Ba2Al4Si3Sn (P-4m2) by PET-MAD-S 1.6 (machine-learned potential) → heat of formation -0.26 eV per atom
monoclinic Lu1 Sb2 Te2 Y3 (#8) by PET-OMAD-S (machine-learned potential) → heat of formation -1.25 eV per atom